First-principles data

We ran PBEsol + defect scattering theory on one extra Cl atom in Al2 Pt1 (Fm-3m) (kick-out configuration on an Pt site) (remark: not checked against measurements; less reliable, as a host atom has left its site) and found that its dρ_0/dc (c → 0) is 17.4 μΩ cm per at.%.